DFT results

Within r²SCAN+rVV10, a surface Ni atom (bonded to 6 Al and 4 Ni, and to Si of the adsorbate; 0.1 Å below the adsorbate-free surface's top heavy atom) beside reacted SiH3Cl (split into SiH3 (on Ni) and Cl (on Al and Ni)) on bare NiAl(110) (coverage 1.08 per nm²) (remark: other products may be lower) is found to have a distance from Ni to its nearest bonded Al neighbour of 2.38 angstrom, a d_max(Ni–Al) of 2.53 angstrom, a minimum Ni–Ni bond length of 2.74 angstrom, a longest Ni–Ni bond of 2.99 angstrom and a length of the Ni-Si bond to the adsorbed species of 2.26 angstrom.